Simulation summary

Crystal; Symmetry; Method; Result
CuAg8Ga2; C2/m; r2SCAN meta-GGA; "unscreened plasma energy of the conduction electrons 7.10 eV; smallest eigenvalue of the unscreened plasma frequency tensor 6.82 eV; quasi-static Q_LSPR (−ε1/ε2) at 633 nm 1.6; absorptance averaged over the solar spectrum in the opaque limit 19 %; luminous transmittance T_lum for a 10 nm thin film 32 %; spectral width of the indefinite-permittivity range 0.00 eV"
Ba₂MnNbO₆; C2/c; r2SCAN+U; "C11 287 GPa; C12 89.8 GPa; C13 81.2 GPa; C22 242 GPa; C23 70.1 GPa; C33 284 GPa"
BaMgB₂O₅; P2₁/c; r2SCAN shifted to the HSE06 gap; "RI at 589 nm (almost normal to the bc plane) 1.64; n (E ∥ b, λ = 589 nm) 1.70; refractive index (589 nm, 4° from c) 1.70"
NiCuSn₄; P4/mmm; r2SCAN meta-GGA; "Ni 3d PDOS per atom integrated over occupied states 8.9; normalized first moment of the occupied Ni 3d projected density of states about EF -2.15 eV; Cu 3d PDOS per atom integrated over occupied states 9.7; normalized first moment of the occupied Cu 3d projected density of states about EF -3.81 eV; Sn 5s PDOS per atom integrated over occupied states 1.5; normalized first moment of the occupied Sn 5s projected density of states about EF -7.48 eV"
Ca₂Pt₃AlGe₄; P4̄m2; r2SCAN meta-GGA; "reflectance at 450 nm 36 %; reflectance at 550 nm 43 %; reflectance at 633 nm 53 %; reflectance at 650 nm 55 %"
C6H14Cl2N2O2Zn; P-1; r2SCAN+rVV10; "effective mass of electrons at an angle of 4° to the crystallographic a axis 4.5 m_0; effective electron mass at 4° to the ab-plane normal 15 m_0; me* at 3° from the (010) plane normal 41 m_0"
Yb₂CuGe₄O₁₂; P1̄; r2SCAN meta-GGA; net magnetization 0.05 μB per atom
C₂₂H₂₀Ag₂F₆N₄O₆S₂; P1̄; r2SCAN+rVV10; "C45 -3.0 GPa; C46 1.8 GPa; C56 -1.2 GPa"
MnPtCuZn; F4̄3m; r2SCAN meta-GGA; atomic volume 13.8 A^3/atom
Ag2Cr3TaS8; R-3m; r2SCAN shifted to the HSE06 gap; "theoretical blueshift of the absorption onset from the bandgap 0.19 eV; direct-transition absorption onset at α = 10 × 10⁴ cm⁻¹ 1.32 eV; direct absorption coefficient at 589 nm 16 per μm; ideal solar cell efficiency for a 0.5 μm thick absorber with direct absorption only 19.7 %"
SrPdCu₂Si; Imm2; r2SCAN meta-GGA; "interband contribution to ε2 at 0.5 eV 35; interband contribution to ε2 at 0.75 eV 27; interband contribution to ε2 at 1 eV 19; interband contribution to ε2 at 1.25 eV 29; interband contribution to ε2 at 1.5 eV 19; interband contribution to ε2 at 2 eV 13"
KBaOsO₄; I4mm; r2SCAN meta-GGA; "principal EFG component Vzz at the K site 0.87 ×10²¹ V/m²; asymmetry parameter of the electric field gradient at K 0.00; K quadrupolar coupling magnitude 1.27 MHz; maximum potassium nuclear quadrupole resonance (NQR) frequency 0.636 MHz; principal EFG component Vzz at the Ba site -0.73 ×10²¹ V/m²; asymmetry parameter of the electric field gradient at Ba 0.03"
Sr₂Zn₇Si; P4̄m2; r2SCAN meta-GGA; "principal EFG component Vzz at the Sr site 1.96 ×10²¹ V/m²; asymmetry parameter of the electric field gradient at Sr 1; Sr quadrupolar coupling magnitude 14.4 MHz; maximum strontium nuclear quadrupole resonance (NQR) frequency 2.20 MHz; principal EFG component Vzz at the Si site -2.58 ×10²¹ V/m²; asymmetry parameter of the electric field gradient at Si 0.00"
BaRhTaO₆; P312; r2SCAN meta-GGA; E(VB) − E(VB−1) in the spin channel of the valence-band maximum 0.30 eV
ZrTaB₂; Amm2; r2SCAN meta-GGA; "unscreened plasma energy of the conduction electrons 4.82 eV; smallest eigenvalue of the unscreened plasma frequency tensor 3.42 eV; lowest plasmon energy 21.12 eV; absorptance averaged over the solar spectrum in the opaque limit 48 %; luminous transmittance T_lum for a 10 nm thin film 27 %; spectral width of the indefinite-permittivity range 0.14 eV"
YbMnSi; Pnma; r2SCAN meta-GGA; "real permittivity ε′ at 633 nm 5.3; absorptive part ε2 of the complex permittivity for 633 nm light 20"
Sc₅ZrIn₄; P4/mmm; r2SCAN meta-GGA; "Sc 3d partial density of states at the Fermi level per eV per Sc atom 0.79; Zr 4d partial density of states at the Fermi level per eV per Zr atom 0.93; In 5s partial density of states at the Fermi level per eV per In atom 0.022; In 5p partial density of states at the Fermi level per eV per In atom 0.19"
Ca₂Pd₃Ga₄Ge; P4̄m2; r2SCAN meta-GGA; "mean Bader effective charge QB of Ca 1.43 e; mean Bader effective charge QB of Pd -1.00 e; mean Bader effective charge QB of Ga 0.14 e; mean Bader effective charge QB of Ge -0.43 e"
Ge₄TeSe₃; R3m; GW (G₀W₀@HSE06); "theoretical minimum vertical gap between the valence and conduction bands 0.43 eV; QP renormalization factor Z_VBM 0.77; Z_CBM 0.78; theoretical band gap including spin-orbit coupling 0.33 eV; theoretical direct band gap with SOC 0.38 eV"
IrO2; P42/mnm; r2SCAN meta-GGA; DOS at EF 0.47 per eV per atom
V4MnSi3; I4/mcm; r2SCAN meta-GGA; "nearest-neighbour Mn–Mn distance 2.35 Å; nearest-neighbour Si–Si distance 2.35 Å; Mn–Si nearest-neighbor distance 2.43 Å; V–Si nearest-neighbor distance 2.47 Å"
Sr₃ZnAl₄; Pmmn; r2SCAN meta-GGA; "mean Bader effective charge QB of Sr 1.30 e; mean Bader effective charge QB of Zn -1.39 e; mean Bader effective charge QB of Al -0.63 e"
C14H14O3S; P-1; r2SCAN+rVV10; splitting of the top two valence bands 0.11 eV
Ag₂MgCl₆; P2₁/c; r2SCAN+rVV10; "Ag 4d PDOS per atom integrated over occupied states 9.5; Ag 4d-band center vs. VBM (occupied states) -3.21 eV; Cl 3p PDOS per atom integrated over occupied states 5.5; Cl 3p-band center vs. VBM (occupied states) -2.38 eV"
TlCu₂ICl₂; P2₁/m; r2SCAN+rVV10 shifted to the HSE06 gap; "refractive index (589 nm, 45° from c) 2.26; n (E ∥ b, λ = 589 nm) 2.30; index of refraction at 24° to the a-axis for a wavelength of 589 nm 2.34"
HfZrMnRh; P4mm; r2SCAN meta-GGA; "N(EF) including spin-orbit coupling 0.21 per eV per atom; binding energy per atom relative to free atoms (SOC included) 5.52 eV atom⁻¹"
CaCoSi₂; Cmcm; r2SCAN meta-GGA; atomic volume 16.4 A^3/atom
SrLa₃O₄Se₃; Amm2; r2SCAN meta-GGA; "La–O nearest-neighbor distance 2.27 Å; Sr–O nearest-neighbor distance 2.45 Å; nearest-neighbour Se–Se distance 2.69 Å"
Rb₂CrNpS₄; P2/m; r2SCAN+rVV10; net magnetization 0.88 μB per atom
CaTiNi2; P4/mmm; r2SCAN meta-GGA; "interband contribution to ε2 at 0.5 eV 40; interband contribution to ε2 at 0.75 eV 66; interband contribution to ε2 at 1 eV 36; interband contribution to ε2 at 1.25 eV 20; interband contribution to ε2 at 1.5 eV 15; interband contribution to ε2 at 2 eV 20"
OsHCl₆; P1̄; r2SCAN+rVV10; atomic volume 22.2 A^3/atom
Rb₂MnBr₅; I4mm; r2SCAN+U+rVV10; "Mn quadrupolar coupling magnitude 10.8 MHz; maximum manganese nuclear quadrupole resonance (NQR) frequency 3.23 MHz"